DFT results

When an O atom (bonded to 2 In and 1 Zn at 2.04 to 2.18 Å) in amorphous In-Zn oxide (In:Zn = 2:1) (defect-free, quenched sample 4) is calculated with LAK on r2SCAN geometries (remark: such values missed their lab check; a learned potential made the glass), the ¹⁷O quadrupolar coupling constant C_Q is 3.63 MHz.
When polar orthorhombic (Pca21) HfO2 with Y on 6.25% of the cation sites and Nb on 6.25% of the cation sites ((001) film at +2% biaxial strain, one quasi-random Hf28Y2Nb2O64 cell, uniform polarization reversal with the polar and spacer layers swapping roles) is calculated with DFT-LDA (remark: not checked against measurements), the ferroelectric switching barrier is 22.4 meV per formula unit, the ΔE between final and initial polarization states, E_final − E_initial, with dopants kept on their original sites is -1.5 meV per formula unit and the half the switched polarization along c is 50.2 μC/cm².
When an O atom (bonded to 2 Ga and 1 Zn at 1.82 to 1.97 Å) (the lower in coupling of 2 such) in amorphous Ga-Zn-O with Ga:Zn = 2:1 (quenched structure 8, no defects) is calculated with r2SCAN with semicore states (remark: such values missed their lab check; a learned potential made the glass), the ¹⁷O quadrupolar coupling constant C_Q is 5.16 MHz.
We ran r2SCAN on r2SCAN+rVV10 geometries on a surface Pt atom (bonded to 9 Pt, and to I of the adsorbate; level with the adsorbate-free surface's top heavy atom; one of 6 alike) beside reacted SiH2I2 (split into SiH (on Pt), H (on Pt) and 2 × I (on Pt)) on bare Pt(111) (coverage 0.94 per nm²) (remark: other products may be lower) and found that its ground-state Bader charge of Pt is -0.05 e, its final-state partial charge on Pt from Bader analysis, including the charge of the core hole is 0.01 e and its highest minus lowest initial-state Pt 4f7/2 core-level shift (CLS) among like atoms is 0.11 eV.